First-principles data

| Compound | Symmetry | Case | Theory | Remark | Result |
|---|---|---|---|---|---|
| Mg2ZnCd3O6 | Cm, monoclinic | - | DFT-r2SCAN | - | electron effective mass 0.21 electron masses |
| Y2Re4SiGeC2 | Amm2, orthorhombic | - | revPBE | doubtful: the cell and its end members may not have kept one structure | energy of mixing from YRe2SiC and YRe2GeC in the Cmcm structure -1.882 meV/atom |
| Ga2O3 | Ia-3 | H substituting for O, 1 in 24 | SevenNet-l3i5 (machine-learned potential) | - | substitution energy 4.2 eV |
| Cs2LiIrC6N6 | Fm-3m, cubic | Rb on the Cs site, substitution level 1/4 | DFT-PBEsol | - | substitution energy 0.3 eV |
| Fe7Co | Im-3m, cubic | - | DFT-PBEsol | - | density of states within about 0.4 eV of the Fermi level 0.833 states/eV per atom; spin polarisation near the Fermi level 18.89 %; largest spin moment on one atom 2.352 μB |
| Cr2Cl3Br3 | - | two-dimensional crystal | RPBE+U | doubtful | ionization energy 6.8 eV |
| W3MoGeSi7 | Amm2 | Hf substituting for W (next to 10 Si), 1 in 6 | DFT-PBE | - | density of states within about 0.4 eV of the Fermi level 0.218 states/eV per atom |
| I-AuBr | - | Cd on the Au site, 25% Cd doping | DFT-r2SCAN | - | computed widest gap near the Fermi level 0.345 eV; computed gap between filled and empty levels 0.000 eV |